Compound, Symmetry, Theory, Remark, Energy of mixing from CoPt4Ni4 and CoPd4Ni4 in the I4/mmm structure [meV/atom]
CoPd2Pt2Ni4, Imm2, LDA (VWN), doubtful: it includes the strain energy of another functional's geometry, -5.992